DFT results

Q: What does DFT (r2SCAN) give for trigonal HfZr₂SiC₄ in P3m1, no. 156 (under 5 GPa) (remark: doubtful)?
A: The hole conductivity effective mass (directional harmonic mean) is 1.149 mₑ.

Q: What does r²SCAN+D3(BJ)+SOC give for C10H6O2 in P-1 (remark: doubtful)?
A: The hole conductivity effective mass (directional harmonic mean) is 1.847 mₑ.

Task: estimate the DFT (PBEsol) result for cubic Ag₃SO₄F in P4̄3m, no. 215 (under biaxial strain of -1.2% in the (001) plane).
Answer: hole conductivity effective mass (directional harmonic mean) 1.318 mₑ, E(ε) − E(0) 0.408 meV/atom and average in-plane stress (tensile positive) -0.366 GPa

Q: What does DFT (PBEsol) give for Mg4Zn3O7 in R3m (-3% biaxial strain in the (11-20) plane)?
A: The hole conductivity effective mass (directional harmonic mean) is 1.198 mₑ, the E(ε) − E(0) is 20.08 meV/atom and the average in-plane stress (tensile positive) is -11.48 GPa.

Q: What does r²SCAN+rVV10 give for triclinic C₁₀H₇Bi₃ in P1̄, no. 2 (lattice fixed to that of C₁₀H₇Sb₃) (remark: doubtful)?
A: The hole conductivity effective mass (directional harmonic mean) is 0.583 mₑ.

Q: What does DFT (r2SCAN) give for trigonal ordered CdS₀.₅Se₀.₅ in P3m1, no. 156 (shear strain of +3.38% between the [112̄0] and [11̄00] directions)?
A: The hole conductivity effective mass (directional harmonic mean) is 0.347 mₑ, the E(ε) − E(0) is 1.478 meV/atom and the σ_shear is 0.511 GPa.

Task: estimate the DFT (PBEsol) result for cubic KNbO₃ (under 8 GPa) (remark: doubtful).
Answer: hole conductivity effective mass (directional harmonic mean) 1.399 mₑ

Task: estimate the vdW-DF result for CS2 in P42/mnm (+0.75% biaxial strain in the (001) plane) (remark: doubtful).
Answer: hole conductivity effective mass (directional harmonic mean) 1.025 mₑ